Simulation summary

Calculations on 15R-SZn [R3m] (initial structure: R3m, variant 2) with DFT (r2SCAN) (remark: doubtful: it includes the strain energy of another functional's geometry) yield a ΔE relative to R3m (form 1) of 0.27 meV atom⁻¹.